Calculated properties

Within DD-RSH-CAM, a F interstitial defect in Mg1 O1 (Fm-3m) is found to have a d_min(F–Mg), q = -1 of 1.87 angstrom.